First-principles data

| compound | system | functional | remark | result |
|---|---|---|---|---|
| bare tungsten(110) | reaction Hf(NMe2)4 → C8H23HfN4* + H* (by C-H scission; Hf(NMe2)4 = tetrakis(dimethylamido)hafnium) at a full inhibitor layer of FC6H4NH2 (bound by FC6H4NH2 → C6H5NF* + ½ H2; 2.7 per nm²), less one molecule per cell,, 1.48 nm² cell | rev-vdW-DF2//r2SCAN+rVV10 | not checked against measurements | transition-state energy referenced to the reactants at infinite separation -0.65 eV; ΔE‡ (from the adsorbed state) 0.23 eV; shift of the transition-state energy by the inhibitor, inhibited less uninhibited surface, each at its best site 2.39 eV; ΔEr for forming the adsorbed products from the non-interacting reactants -1.51 eV |
| bare copper(111) | reaction Ru(tmm)(CO)3 → C7H5O3Ru* + H* (by C-H scission; Ru(tmm)(CO)3 = tricarbonyl(trimethylenemethane)ruthenium), 0.88 nm² cell | r2SCAN+rVV10 | this method missed its lab check on barriers | transition-state energy referenced to the reactants at infinite separation -0.05 eV; largest barrier from any local minimum along the path 1.12 eV |
| a-SiO₂ (4.1 OH/nm²) | reaction O-[C3H9Si]* + Cu(dmap)2 → O-Cu(dmap)* + [C3H9Si]dmap (Cu(dmap)2 = bis(1-dimethylamino-2-propoxo)copper) at a full inhibitor layer of (dimethylamino)trimethylsilane (bound by SiMe3(NMe2) + H* → SiC3H9* + C2H7N; 2.8 per nm²), less one molecule per cell,, 1.45 nm² cell | ωB97M-V//r2SCAN+rVV10 | not checked against measurements; an unconfirmed saddle; one patch of a glass that a learned potential made; the slab has a lower form | transition-state energy referenced to the reactants at infinite separation 0.64 eV; ΔE‡ (from the adsorbed state) 1.89 eV |
| bare ruthenium(0001) | reaction Al(iBu)3 → C12H26Al* + H* (by C-H scission; Al(iBu)3 = triisobutylaluminium) at a full inhibitor layer of aniline (bound by aniline → C6H6N* + ½ H2; 1.9 per nm²), 1.57 nm² cell | r2SCAN+rVV10 | not checked against measurements | transition-state energy referenced to the reactants at infinite separation -0.79 eV; ΔE‡ (from the adsorbed state) 1.19 eV; shift of the transition-state energy by the inhibitor, inhibited less uninhibited surface, each at its best site 1.96 eV; ΔEr for forming the adsorbed products from the non-interacting reactants -1.71 eV |
| F-terminated amorphous HfO₂ (6.7 F nm⁻²) | reaction [C4H9S]* + MoCl5 → Cl* + [C4H9S]MoCl4 at a full inhibitor layer of butanethiol (bound by BuSH + F* → C4H9S* + HF; 4.2 per nm²), less one molecule per cell,, 1.19 nm² cell | r2SCAN+rVV10 | not checked against measurements; from a constrained structure, not a true saddle; one patch of a glass that a learned potential made; the slab has a lower form; the top may be a constrained point on the way into the layer | transition-state energy referenced to the reactants at infinite separation -0.48 eV |
| a-MoO₃ with 4.1 OH/nm² (Mo native oxide model) | reaction MoCl5 → MoCl4* + Cl* at a full inhibitor layer of (dimethylamino)trimethylsilane (bound by SiMe3(NMe2) + H* → SiC3H9* + C2H7N; 2.7 per nm²), 1.46 nm² cell | HSE06-D3(BJ)//r2SCAN+rVV10 | not checked against measurements; from a constrained structure, not a true saddle; its electronic state is in doubt; may be too low, as electrons probably enter the slab's coarsely sampled conduction band; one patch of a glass that a learned potential made | transition-state energy referenced to the reactants at infinite separation 0.22 eV; ΔE‡ (from the adsorbed state) 0.57 eV; shift of the transition-state energy by the inhibitor, inhibited less uninhibited surface, each at its best site 0.64 eV |
| clean TiN(100) | reaction Ru(EtCp)2 → C14H17Ru* + H* (by C-H scission, on the surface's metal atoms; Ru(EtCp)2 = bis(ethylcyclopentadienyl)ruthenium) at a full inhibitor layer of butanoic acid (bound by nPrCOOH → C4H7O2* + ½ H2; 5.6 per nm²), 1.78 nm² cell | optB88-vdW//r2SCAN+rVV10 | not checked against measurements; from a constrained structure, not a true saddle | transition-state energy referenced to the reactants at infinite separation 3.99 eV; ΔE‡ (from the adsorbed state) 4.78 eV; shift of the transition-state energy by the inhibitor, inhibited less uninhibited surface, each at its best site 3.78 eV |
| distorted bare cubic TaN(100) surface | reaction Ru(EtCp)(dmpd) → C14H19Ru* + H* (by C-H scission, on the surface's metal atoms; Ru(EtCp)(dmpd) = (2,4-dimethylpentadienyl)(ethylcyclopentadienyl)ruthenium), 1.54 nm² cell | rev-vdW-DF2//r2SCAN+rVV10 | r2SCAN+rVV10 missed its lab check on barriers; a higher saddle may lie on the way; a structure isn't fully relaxed; its electronic state is in doubt; other bonds change too; the ideal slab's distortion is peculiar to this cell | transition-state energy referenced to the reactants at infinite separation -1.29 eV |
| a-Al₂O₃ (7.2 OH/nm²) | reaction O-H* + WOCl4 → O-WOCl3* + HCl at a full inhibitor layer of (dimethylamino)trimethylsilane (bound by SiMe3(NMe2) + H* → SiC3H9* + C2H7N; 2.7 per nm²), less one molecule per cell,, 1.11 nm² cell | HSE06-D3(BJ)//r2SCAN+rVV10 | not checked against measurements; one patch of a glass that a learned potential made; the slab has a lower form | transition-state energy referenced to the reactants at infinite separation -0.96 eV; ΔE‡ (from the adsorbed state) 0.56 eV; shift of the transition-state energy by the inhibitor, inhibited less uninhibited surface, each at its best site 0.54 eV; ΔEr for forming the adsorbed products from the non-interacting reactants -1.74 eV; reaction energy from the separated reactants to the separated products -1.48 eV |
| model of the native oxide film on cobalt, wurtzite CoO(0001) with bridging OH at a surface density of 5.7 nm⁻² | reaction [C6H6N]* + MoO2Cl2 → Cl* + [C6H6N]MoO2Cl at a full inhibitor layer of aniline (bound by aniline + OH* → C6H6N* + H2O; 3.6 per nm²), less one molecule per cell,, 1.40 nm² cell | rev-vdW-DF2//r2SCAN+rVV10 | not checked against measurements; an unconfirmed saddle; this method nearly closes the oxide's gap | transition-state energy referenced to the reactants at infinite separation -1.42 eV; ΔE‡ (from the adsorbed state) 0.58 eV |
| bare molybdenum(110) | reaction [C6H12BO2]* + MoCl5 → Cl* + [C6H12BO2]MoCl4* at a full inhibitor layer of pinacolborane (bound by HBpin → BC6H12O2* + ½ H2; 2.6 per nm²), 1.54 nm² cell | r2SCAN+rVV10 | not checked against measurements; the top is only an upper limit; the top may be a constrained point on the way into the layer | transition-state energy referenced to the reactants at infinite separation -1.42 eV |